Simulation summary

formula & symmetry & theory & E$_{form}$ [eV per atom] \\
\hline
Ga$_2$Pt$_4$Ni$_3$ & C2/m & DFT-r2SCAN & -0.37 \\
MnAgS$_2$ & C2/m & DFT-r2SCAN & -0.60 \\
HoBiBr6 & C2 & r2SCAN+rVV10 & -1.47 \\
InSc$_2$La$_8$ & C2/m & DFT-r2SCAN & -0.09 \\
Zn$_6$RhMg$_{12}$ & R$\bar{3}$ & DFT-r2SCAN & -0.12 \\
ZnAuBaGe$_2$ & I$\bar{4}$m2 & DFT-r2SCAN & -0.49 \\
Y$_2$B$_6$O$_{10}$(OH)$_4$·H$_2$O & C2/c & r2SCAN+rVV10 & -2.44 \\
Pb$_2$CaSrCl$_8$ & P2/m & r2SCAN+rVV10 & -2.10 \\